Within r2SCAN+rVV10, one Kr atom in low-density amorphous SiO2 (at the transition state in the bottleneck of one simulation cell, within a ring of 8 Si and 8 O, centered 2.72 Å from the nearest atom of the unperturbed glass, shortest contact Kr···O 2.95 Å) (remark: the glass is a bond-switching model) is found to have a harmonic wavenumber ν̃ of the highest-frequency guest mode in a rigid glass matrix of 120 cm^-1 and a 2nd highest harmonic frequency from the guest-only partial Hessian of 70 cm^-1.